Fe–Ru pair (neutral atoms, isolated), most stable electronic state found, E = 0 for the dissociated atoms by scalar-relativistic Hartree-Fock (remark: not checked against measurements) -> pair interaction energy at an interatomic distance of 0.6 Å 1001.5 eV, pair interaction energy at an interatomic distance of 0.7 Å 538.8 eV, pair interaction energy at an interatomic distance of 0.8 Å 303.2 eV, pair interaction energy at an interatomic distance of 0.9 Å 178.6 eV, pair interaction energy at an interatomic distance of 1 Å 108.8 eV, pair interaction energy at an interatomic distance of 1.1 Å 67.47 eV
N–Ru pair (neutral atoms, isolated), most stable electronic state found, E = 0 for the dissociated atoms by scalar-relativistic Hartree-Fock (remark: not checked against measurements) -> pair interaction energy at an interatomic distance of 0.45 Å 851.0 eV, pair interaction energy at an interatomic distance of 0.5 Å 632.8 eV, pair interaction energy at an interatomic distance of 0.6 Å 356.1 eV, pair interaction energy at an interatomic distance of 0.7 Å 195.3 eV, pair interaction energy at an interatomic distance of 0.8 Å 106.0 eV, pair interaction energy at an interatomic distance of 0.9 Å 57.57 eV